When Ga3InTe4 (I422, tetragonal) is calculated with optB86b-vdW (remark: doubtful: it includes the strain energy of another functional's geometry), the mixing energy relative to InTe and GaTe in the I4/mcm structure is -16.08 meV per atom.